First-principles data

formula, space group, system, theory, ∫(ρ↑ − ρ↓) dV over the atom's Voronoi cell [electrons]
diamond cubic Si, Fd-3m, "interstitial Os, charge 0, spin 1, about Td symmetry, nucleus: Si with 4 Si at 2.35 to 2.36 Å, 8.17 Å from the atom with the most spin, mean of 12 alike", r²SCAN on HSE06 geometries, 0.004
α-quartz SiO₂, -, "germanium–oxygen complex (Ge_Si–Oᵢ), charge -1, spin 1/2, about C1 symmetry, nucleus: Si with 5 O at 1.64 to 1.79 Å, 1.7 Å from the atom with the most spin", DD-PBE0 on HSE06 geometries, -0.020